DFT results

Compound	Symmetry	Method	Result
La2OSeF2	P63/m	r2SCAN meta-GGA	average vibrational frequency of the lanthanum atoms 134 1/cm; average vibrational frequency of the oxygen atoms 358 1/cm; average vibrational frequency of the selenium atoms 128 1/cm; average vibrational frequency of the fluorine atoms 257 1/cm
melilite-type Dy2Be2GeO7	-	r2SCAN meta-GGA	elastic modulus c11 298 GPa; elastic modulus c12 130 GPa; elastic modulus c13 94.5 GPa; elastic modulus c33 294 GPa; elastic modulus c44 79.1 GPa; elastic modulus c66 105 GPa